formula; method; remark; activation barrier from the separately adsorbed reactants [eV]
the reaction SiN(CH3)2* + H* → HN(CH3)2* + Si* on Ni/Si-terminated NiSi(010) (axes b < a < c); optB88-vdW//rev-vdW-DF2; "the same calculation in rev-vdW-DF2 missed its lab check; the saddle is only one stage's, and another may be higher; DFT didn't follow the whole path"; 1.65
reaction Hf(NH2)CpCl3* + H* → Hf(NH2)CpCl2* + HCl* on Hf/N-terminated HfN(100); r2SCAN+rVV10//rev-vdW-DF2; "the same calculation in rev-vdW-DF2 missed its lab check; a reactant or product has no intact minimum"; 3.69